DFT results

Compound; Case; Theory; Remark; Nearest-neighbour distance from Au [angstrom]
interstitial Au solute atom in hydrogen-containing amorphous silicon nitride (SiN:H, 20% H); q = +2, average of the lowest-energy sites of the cells; r2SCAN meta-GGA; "this method missed its lab check; the glass is a bond-switching model; an electronic state is unsure; charge or spin leaves the guest in some cells; the guest binds to a flaw of the glass in some cells"; 2.13
amorphous La2O3 with one added Au atom; q = -1, average of the lowest-energy sites of the cells; r2SCAN meta-GGA; "this method missed its lab check; a learned potential made the glass"; 3.07